Calculated properties

crystal  space group  case  theory  remark  result
AgLaZnIn₂  I-4m2, tetragonal  -  DFT (PBEsol)  -  density of states within about 0.2 eV of the Fermi energy 0.424 states/eV per atom; polarization-averaged intraband plasma energy 5.036 eV; free-carrier plasma energy in the ab plane 4.789 eV; intraband plasma energy for polarisation parallel to the c axis 5.496 eV; ⟨ρλ⟩ (orientational average) 15.32 10⁻¹⁶ Ω m²; in-plane ρλ product 16.89 10⁻¹⁶ Ω m²
ordered ScP₀.₂₅Sb₀.₇₅  Cmmm, orthorhombic  -  hybrid DFT (HSE06)  without LO-TO splitting  highest Γ-point phonon frequency 281 1/cm
V₂Co  I4/mcm, tetragonal  -  hybrid DFT (HSE06)  -  density of states within about 0.4 eV of the Fermi energy 0.708 states/eV per atom
BaSiO3  R-3m  +1.2% biaxial strain in the (11-20) plane  DFT (r2SCAN)  -  mean atomic volume 12.1 A^3/atom
B₂PAs  I-42d, tetragonal  +1.6% biaxial strain in the (100) plane  HLE17  -  calculated minimum direct band gap 2.225 eV
Au₃AlGa₂Se₆  C2/m, monoclinic  -  WC  -  calculated bandgap energy 0.15 eV
B₅N₄As  I-4, tetragonal  on the lattice of B5N4P  HSE12s  -  calculated bandgap energy 4.26 eV
Mg₂ScPd₂  C2/m, monoclinic  -0.8% uniaxial strain along [001]  HISS+SOC  doubtful: it relaxed to a cell whose proportions differ from the given one's by over 8%  mean atomic volume 17.7 A^3/atom